DFT results

- H6IrPbRb (P3m1, trigonal): PBEsol atomic volume 13.9 Å3/atom